Q: What does r²SCAN+rVV10 give for ZrMo2O8 (zirconium molybdate) [P-3m1, No. 164]?
A: The calculated density is 4.07 g/cm³, the energy relative to competing phases is 33 meV atom⁻¹ and the E_coh per atom is 6.24 eV per atom.
When ZrMo2O8 (monoclinic, C2/c) is measured, the density is 4.771 g/cm³ (powder, X-ray density, X-ray diffraction).